La2O3(0001) covered by Pt(111) by r²SCAN+rVV10 (remark: this method failed a lab check: a work of adhesion's change between two substrates) => contact angle 110 degrees